- orthorhombic La2NiZn in #38, external pressure of 6 GPa: PBEsol density of states within about 0.2 eV of the Fermi level 0.982 states/eV per atom, mean Fermi velocity 2.820 10⁵ m/s
- orthorhombic CdHg2STe2 in #21: LDA density of states within about 0.2 eV of the Fermi level 0.037 states/eV per atom
- tetragonal IrPt in #123: r²SCAN+SOC density of states within about 0.2 eV of the Fermi level 1.279 states/eV per atom
- monoclinic WVGe2Si2 in #8: HSE12s+SOC density of states within about 0.2 eV of the Fermi level 0.281 states/eV per atom
- TiNi2Si in Fm-3m: optB88-vdW density of states within about 0.2 eV of the Fermi level 0.632 states/eV per atom, mean Fermi velocity 3.042 10⁵ m/s
- tetragonal PdPt5Fe2 in #139: PBEsol (remark: not the ground state) density of states within about 0.2 eV of the Fermi level 1.141 states/eV per atom, spin polarisation near the Fermi level -41.83 %, shear modulus (Hill average) 90.80 GPa, Young's modulus (Hill average) 242.5 GPa, elastic constant C11 398.2 GPa, elastic constant C12 147.1 GPa
- hexagonal MoN in #194, uniaxial ε_[0001] = +1.5%, ε_⊥ = 0: HSE06 density of states within about 0.2 eV of the Fermi level 0.279 states/eV per atom, energy relative to the unstrained cell 5.563 meV/atom, uniaxial stress, positive in tension 11.82 GPa
- trigonal CoNiCu in #156: PBEsol density of states within about 0.2 eV of the Fermi level 1.047 states/eV per atom, mean Fermi velocity 3.052 10⁵ m/s, spin polarisation near the Fermi level -67.20 %, shear modulus (Hill average) 92.92 GPa, Young's modulus (Hill average) 242.7 GPa, elastic constant C11 372.4 GPa